First-principles data

Q: What does transition-state theory on optB88-vdW//r2SCAN+rVV10 (no better than guessing on published processes) give for the initial uptake of tricarbonyl(cycloheptatriene)molybdenum after the inhibitor bis(dimethylamino)dimethylsilane (100 Pa; a layer with a one-molecule gap in each cell wherever it stays) on bare Mo(110) as against amorphous SiO2 with 4.1 × 10¹⁴ OH/cm² (precursor partial pressure 10 Pa) (remark: r2SCAN+rVV10 missed its lab check on sticking probabilities; first steps on ideal surfaces, not a film's selectivity; one patch of a glass that a learned potential made; the limits are for a further step that takes 1 s or no time; the slab has a lower form; this approach missed its lab check on selectivity; uptake on Mo(110) may be too high; uptake on SiO2 is rough)?
A: The lower estimate of log10 of the relative uptake rate, Mo(110) vs. SiO2, at T = 150 °C is 10.9, the lower estimate of log10 of the relative uptake rate, Mo(110) vs. SiO2, at T = 250 °C is 9.9, the lower estimate of log10 of the relative uptake rate, Mo(110) vs. SiO2, at T = 350 °C is 9.2, the upper bound on log10 of the uptake-rate ratio, Mo(110) to SiO2, at 150 °C is 13.9, the upper bound on log10 of the uptake-rate ratio, Mo(110) to SiO2, at 250 °C is 14.0 and the upper bound on log10 of the uptake-rate ratio, Mo(110) to SiO2, at 350 °C is 12.3.